Computed values

Within HSE06, TaZr$_{4}$W$_{5}$ in P4/mmm, #123 (remark: without LO-TO splitting) is found to have a highest optical phonon frequency at Γ of 202 cm⁻¹. Within PBEsol, CdZr$_{3}$O in Cmcm, #63 is found to have an average volume per atom of 17.7 Å³ per atom. Within HLE16, C$_{3}$BrN in P2$_{1}$/m, #11 (at 3 gigapascals) (remark: doubtful) is found to have a direction-averaged hole mass m$_{h}$ (harmonic mean) of 1.692 m₀. Within r2SCAN, Ir3AgCu4 in Pmm2 (remark: doubtful: it includes the strain energy of another functional's geometry) is found to have a ΔE$_{f}$ of 0.17 eV/atom. SrAg$_{2}$C$_{2}$O$_{6}$ in P$\bar{3}$, #147 was studied in r2SCAN, where its m$_{e}$* equals 0.65 m₀. Within EAM (force field), CoCuAl in P3m1, #156 is found to have an arithmetic mean of the Voigt and Reuss shear moduli of 31.48 GPa, a Young's modulus E in the Hill approximation of 84.40 GPa, an elastic stiffness c11 of 133.8 GPa, an elastic stiffness c12 of 63.95 GPa, an elastic stiffness c13 of 58.10 GPa and an elastic stiffness c33 of 169.3 GPa. Within SevenNet-l3i5 (machine-learned potential), Mg$_{6}$S$_{2}$SeTe$_{3}$ in P3m1, #156 is found to have a lowest zone-center optical phonon frequency (negative if imaginary) of 28.86 cm⁻¹. Within SevenNet-l3i5 (machine-learned potential), CuAuSn in I4/mmm, #139 (uniaxial strain ε = +2.4% along [100]) is found to have an average volume per atom of 19.0 Å³ per atom.